polar o-ZrO2 with 12.5% of the cations replaced by Dy and 3.12% of the O sites left vacant as compensation, stress-free, one quasi-random Zr28Dy4O62 cell by r²SCAN+rVV10 (remark: a more distorted form of the stress-free polar phase is lower) → average Bader charge per Dy atom 2.21 e, average Bader charge per Zr atom 2.68 e, average Bader charge per O atom -1.35 e
gaseous Sr(EtCp)2 by PBE0-D3(BJ) → shortest Sr-C bond length (center to ligand) 2.771 Å, longest Sr–C distance from central atom to ligand 2.790 Å, q(Sr) of the central atom, IAO 1.90 e, QTAIM charge on the central Sr 1.52 e